Simulation summary

AgCu3Ni2Al2 (space group Pmm2); r²SCAN; mean atomic volume 12.5 Å^3/atom